monoclinic HfO2 (P21/c), interstitial Pd
functional: r2SCAN with HSE06 band edges
remark: a lower state may be missing; less sure for a partly filled d or f shell; the host's gap may be too narrow
transition level above valence band (0/-2): 4.85 eV
transition level below conduction band (0/-2): 0.84 eV

β-Si<sub>3</sub>N<sub>4</sub> (P6<sub>3</sub>/m, #176), Si vacancy defect, lowest-energy structure taken separately for each charge
functional: HSE06
remark: not checked against measurements
transition level above valence band (0/-1): 1.20 eV
pressure coefficient of the transition level's height above the valence band (0/-1): 1 meV/GPa
pressure coefficient of the transition level's depth below the conduction band (0/-1): 13 meV/GPa

low quartz (SiO<sub>2</sub>), substitutional Se impurity at the O site, net magnetization 1 μB (q = -1), 0 μB (q = -2), metastable geometry for q = -2
functional: DD-r2SCAN
remark: one charge is never the lowest (negative U); it has rearranged away from the named sites
transition level above valence band (-1/-2): 9.54 eV
transition level below conduction band (-1/-2): 1.04 eV

an adatom of Ag on free-standing monolayer h-BN
functional: r2SCAN+rVV10
remark: such values missed their lab check
transition level above valence band (+1/0): 0.51 eV
transition level relative to the vacuum level (+1/0): -5.53 eV
transition level above valence band (0/-1): 4.17 eV
transition level relative to the vacuum level (0/-1): -1.87 eV